## In3Sc5N8 in Immm
HSE06 results
cell volume per atom: 11.8 Å³/atom